Simulation summary

CuHf2Sb3 (P-4m2) | HSE06 | calculated band gap 0.00 eV
OPb3Sn (Pm-3m) | HSE06 | calculated band gap 0.00 eV
MgCd5S2Te4 (P3m1), at 6 GPa | HISS | calculated band gap 1.48 eV
RhZr3 (Pm-3n) | HSE06 | calculated band gap 0.00 eV [experiment: RhZr3 (phase not stated): band gap 0 eV (a metal, no gap)]